Calculated properties

- low quartz (silica), B(Si)-Ge(Si) complex, charge +1, spin 1, about C1 symmetry, nucleus: O with 2 Si at 1.59 to 1.63 Å, 2.6 Å from the atom with the most spin: HSE (remark: HSE06, which gave the structure, may spread the hole too far) principal ¹⁷O hyperfine value (smallest in size) 2.30 MHz, principal ¹⁷O hyperfine value (middle in size) 2.35 MHz, principal ¹⁷O hyperfine value (largest in size) -11.6 MHz, core-polarization part of the isotropic ¹⁷O hyperfine coupling 3.77 MHz